Calculated properties

p(2×2)-reconstructed clean Si(100) with buckled dimers, one impact of a neutral 15 eV Ar atom, incident along the normal, on a line that passes 1.79 Å from Si at the top and 0.84 Å from Si 1.4 Å below the top, slab at 0 K / PBEsol on r2SCAN geometries (remark: not checked against measurements; one trajectory, not a mean; too near zero to tell its sign) / residual energy change ΔE (relaxed slab and departed species at rest minus unperturbed slab and free projectile) -0.13 eV